DFT-PBEsol predicts that the band of the O-H stretch of weakly hydrogen-bonded OH bonded to Si (the lower in wavenumber of 2 such; 4 modes per cell) at the reacting site before the step O-H* + RuCpEt(CO)2 → O-Ru(C5H5)(CO)2* + C2H6 on α-cristobalite SiO2(101) with a single-silanol density of 4.9 nm⁻² (1.6 nm² cell) has a ⟨d⟩ of the stretching bonds of 0.985 Å.

DFT-PBEsol gives the band of the C-H stretch of CH3 bonded to N (the 4th highest in wavenumber of 4 such; one mode per cell) at the reacting site after the step Ti(NMe2)4 → Ti(NMe2)3* + NMe2* on bare Ru(0001) (1.0 nm² cell) (remark: the product may have lower forms) a ⟨d⟩ of the stretching bonds of 1.130 Å.

r2SCAN+rVV10 predicts that the band of the antisymmetric Mo-F stretch of F bonded to Mo (mixed with the torsion of NH2 bonded to Si; one mode per cell) at the reacting site after the step N-MoF5* + NH3 → N-MoF4(NH2)* + HF (earlier: MoF6 binds at N-H and loses F as HF; one surface proton had also moved) on β-Si3N4(0001) with 6.0 NH2 and 6.0 NH per nm² (1.5 nm² cell) (remark: the product may have lower forms) has a ⟨d⟩ of the stretching bonds of 1.974 Å and a Cartesian force constant of the bonded pair projected onto the bond axis of 10.4 eV/Å².

r2SCAN+rVV10 gives the band of the antisymmetric Ir-N stretch of NH2 bonded to two Ir (2 modes per cell) at the reacting site after the step N2H4 → NH2* + NH2* (N2H4 dissociates at its N-N bond) on bare Ir(111) surface (1.0 nm² cell) (remark: the product may have lower forms) a ⟨d⟩ of the stretching bonds of 2.092 Å and a Cartesian force constant of the bonded pair projected onto the bond axis of 8.3 eV/Å².

r2SCAN+rVV10 predicts that the band of the Ge-Si stretch of SiH bonded to two Cl and Ge (one mode per cell) at the reacting site after the step SiH2Cl2(g) → SiHCl2* + H* (at neighbouring atoms of two dimers in one row (bare Ge and bare Ge)) on clean (2 × 1) Si(001) surface (2.4 nm² cell) (remark: the product may have lower forms) has a ⟨d⟩ of the stretching bonds of 2.359 Å, a Cartesian force constant of the bonded pair projected onto the bond axis of 9.2 eV/Å² and a band composition (share of the assigned motion) of 70 %.

r2SCAN+rVV10 predicts that the band of the antisymmetric C-H stretch of CH3 bonded to Si (6 modes per cell) at the reacting site after the step O-H* + SiMe3(NMe2) → O-SiMe3* + HNMe2 on Si0.5Ge0.5(100), with OH on each dimer's Si and H on its Ge, on alternate sides of the row (1.2 nm² cell) (remark: one random arrangement of the alloy; the product may have lower forms) has a ⟨d⟩ of the stretching bonds of 1.095 Å and a Cartesian force constant of the bonded pair projected onto the bond axis of 29.9 eV/Å².

rev-vdW-DF2 predicts that the band of the C-H stretch of CH3 bonded to N (the 4th highest in wavenumber of 6 such; 2 modes per cell) at the reacting site after the step Hf(NMe2)4 → Hf(NMe2)3* + NMe2* on pristine AlN(10-10) (0.9 nm² cell) (remark: the product may have lower forms) has a ⟨d⟩ of the stretching bonds of 1.106 Å.

r2SCAN+rVV10 gives the band of the Hf-Cl stretch of Cl bonded to Co and Hf (one mode per cell) at the reacting site after the step HfCl4 → HfCl3* + Cl* on bare Co(0001) surface (0.8 nm² cell) (remark: the product may have lower forms) a ⟨d⟩ of the stretching bonds of 2.376 Å and a Cartesian force constant of the bonded pair projected onto the bond axis of 10.7 eV/Å².

r2SCAN+rVV10 predicts that the band of the antisymmetric W-F stretch of F bonded to W (mixed with the W-O stretch of OH bonded to Ga and W; the lower in wavenumber of 2 such; one mode per cell) at the reacting site after the step O-WF5* + H2O → O-WF4(OH)* + HF (earlier: WF6 binds at O-H and loses F as HF) on amorphous InGaZnO4 surface with 6.9 OH groups per nm² (1.2 nm² cell) (remark: one small patch, and a learned potential made the glass; the product may have lower forms) has a ⟨d⟩ of the stretching bonds of 1.925 Å, a Cartesian force constant of the bonded pair projected onto the bond axis of 15.8 eV/Å² and a band composition (share of the assigned motion) of 37 %.

r2SCAN+rVV10 predicts that the band of the C-C stretch of CH bonded to two C and Mo (mixed with the C-C stretch of CH bonded to two C and two Mo; bend of CH bonded to two C and two Mo; one mode per cell) at the reacting site after the step RuCp2 → Ru(C5H5)* + C5H5* on bare Mo(110) surface (1.1 nm² cell) (remark: the product may have lower forms) has a ⟨d⟩ of the stretching bonds of 1.438 Å, a Cartesian force constant of the bonded pair projected onto the bond axis of 24.1 eV/Å² and a band composition (share of the assigned motion) of 25 %.

DFT-PBEsol predicts that the band of the C-H stretch of CH3 bonded to N (the 3rd highest in wavenumber of 3 such; one mode per cell) at the reacting site after the step SiMe3(NMe2) → SiMe3* + NMe2* on bare hexagonal La2O3(0001) (1.2 nm² cell) (remark: the product may have lower forms) has a ⟨d⟩ of the stretching bonds of 1.136 Å.

r2SCAN+rVV10 predicts that the band of the Ge-O stretch of OH bonded to Ge (4 modes per cell) at the reacting site before the step O-H* + HfCl4 → O-HfCl3* + HCl on fully passivated Ge(100)-2×1 with one OH on each dimer atom along one side of the row and one H on each along the other (1.3 nm² cell) has a ⟨d⟩ of the stretching bonds of 1.810 Å and a Cartesian force constant of the bonded pair projected onto the bond axis of 18.8 eV/Å².

DFT-PBEsol gives the band of the symmetric C-H stretch of CH2 bonded to two C (mixed with the symmetric C-H stretch of CH3 bonded to C; one mode per cell) at the reacting site after the step O-H* + Si(nPr)Cl3 → O-Si(nPr)Cl2* + HCl on hydroxylated (-111) face of monoclinic-phase HfO2 with singly coordinated OH at 2.3 nm⁻² and bridging OH at 2.3 nm⁻² (1.3 nm² cell) (remark: the product may have lower forms) a ⟨d⟩ of the stretching bonds of 1.106 Å.

rev-vdW-DF2 predicts that the band of the symmetric C-H stretch of CH3 bonded to Al (one mode per cell) at the reacting site after the step AlMe3 → AlMe2* + Me* on bare Rh(111) (1.0 nm² cell) (remark: the product may have lower forms) has a ⟨d⟩ of the stretching bonds of 1.103 Å.

DFT-PBEsol gives the band of the free S-H stretch of hydrogen-bonded SH2 bonded to Zn (one mode per cell) at the reacting site after the step S-H* + HfCl4 → S-HfCl3* + HCl on ZnS(110) (B3 structure) with a partially dissociated H2S layer (1:1 with surface Zn, one-third present as SH + H) (1.2 nm² cell) (remark: the product may have lower forms) a ⟨d⟩ of the stretching bonds of 1.371 Å.